Calculated properties

Formula, Symmetry, Case, Method, Plasma frequency of the conduction electrons [eV]
Sr2Rh12Sn7, P-6, -, "r²SCAN, from the optical spectrum", 1.77
CaCuSn, Imm2, -, "r²SCAN, from the optical spectrum", 3.16
Ba2Tl3Sn, Cm, -, "r²SCAN, from the optical spectrum", 2.65
Rh2SnSb, Pmc2_1, -, "r²SCAN+rVV10, from the optical spectrum", 3.50
Ta2Cu, I4/mmm, -, "r²SCAN, from the optical spectrum", 5.13
BaRh2Ga2, I4/mmm, -, "r²SCAN, from the optical spectrum", 2.76
CaRh6As4, P-6m2, -, "r²SCAN, from the optical spectrum", 2.97
V6MoMn, R-3m, -, "r²SCAN, from the optical spectrum", 4.40
Ti3PtN, Cmcm, -, "r²SCAN+rVV10, from the optical spectrum", 3.26
Co8Pt3, C2/m, -, "r²SCAN+rVV10, from the optical spectrum", 5.42
Ta5B6, Cmmm, -, "r²SCAN, from the optical spectrum", 5.29
Co2Si3, P-3m1, -, "r²SCAN, from the optical spectrum", 3.24
TaFeGe, Pnma, -, "r²SCAN, from the optical spectrum", 2.34
V4BeC2, Cmcm, -, "r²SCAN, from the optical spectrum", 2.64
Mn6AlSi, C2/m, "wavelength: 633, thickness: 10", "r²SCAN, from the optical spectrum", 2.14
PbGe3, P-4m2, "wavelength: 1000, thickness: 10", "r²SCAN+rVV10, from the optical spectrum", 1.76
Mo2C, P-31m, -, "r²SCAN, from the optical spectrum", 4.68
Co2MnGe, Fm-3m, -, "r²SCAN, from the optical spectrum", 4.89
Zr4Ga2S, Pbam, -, "r²SCAN, from the optical spectrum", 3.04
Zr7N8, P-1, -, "r²SCAN, from the optical spectrum", 4.50
Nb8V, I4/mmm, -, "r²SCAN, from the optical spectrum", 4.17
FeCo3B4, Pm, -, "r²SCAN, from the optical spectrum", 1.88
NiCuSb2, P-3m1, -, "r²SCAN, from the optical spectrum", 6.22
YNi2Ge2, I4/mmm, -, "r²SCAN+rVV10, from the optical spectrum", 4.97